Simulation summary

Fe6BSi2 [P-62m]
functional: HSEsol
V/N: 11 A^3/atom

Au₃BiTe₄ [I4/mmm], in the unit cell of In₃BiTe₄
functional: HSE06 hybrid DFT
remark: doubtful
density of states within about 0.2 eV of the Fermi energy: 0.562 states/eV per atom

Fe₃PbTe₂ [P6₃/mmc]
functional: rVV10
volumetric mass density: 7.771 g/cm³
average nearest-neighbor distance ⟨dNN⟩: 2.561 Å
cell parameter a: 4.382 Å
unit-cell edge length c: 16.19 Å
average distance from the Pb site to its 3 nearest neighbors: 2.530 Å

Mg₂GeO₄ [Imma]
functional: GW (G0W0@PBEsol)
calculated band gap Eg: 5.7 eV
measured: Mg2GeO4 (spinel, Fd-3m): optical gap 5.1 eV (film, spectroscopic ellipsometry)

Pd₅ZnBi [P4/mmm], +3% isotropic strain within the (001) plane
functional: HSE06 hybrid DFT
calculated band gap Eg: 0.0 eV

Rh3Au [Pm-3m]
functional: WC
density of states within about 0.2 eV of the Fermi energy: 1.998 states/eV per atom
average electron speed at the Fermi level: 2.850 10⁵ m/s

Cu₆ZnO₈ [Fm3̄m], -1% [111] uniaxial strain
functional: SevenNet-l3i5 (machine-learned potential)
strain energy: 0.283 meV atom⁻¹
uniaxial normal stress (compression negative): -0.720 GPa

theta-Al2Cu [I4/mcm], -1.2% biaxial strain in the (100) plane
functional: GGA-PBEsol
calculated band gap Eg: 0.0 eV
measured: unstrained Al2Cu (Al2Cu type, I4/mcm): band gap 0 eV (a metal, no gap)

Cd3Mg5Te8 [R3m]
functional: BEEF-vdW
calculated band gap Eg: 1.4 eV

KLiWO₄ [I4̄]
functional: PET-OMat-S (machine-learned potential)
polycrystalline shear modulus in the Voigt-Reuss-Hill approximation: 6.77 GPa
Hill Young's modulus EH: 18.55 GPa
elastic tensor component C11: 32.45 GPa
elastic tensor component C12: 19.85 GPa
elastic tensor component C13: 20.50 GPa
elastic tensor component C33: 28.78 GPa

Zn₄GeSb₃ [Pm3̄m], in the unit cell of Au₄GeSb₃
functional: r2SCAN meta-GGA
calculated band gap Eg: 0.0 eV

W₄Mn₃ [R3̄m]
functional: DFT-LDA
remark: doubtful: it includes the strain energy of another functional's geometry
formation energy per atom: 0.3 eV/atom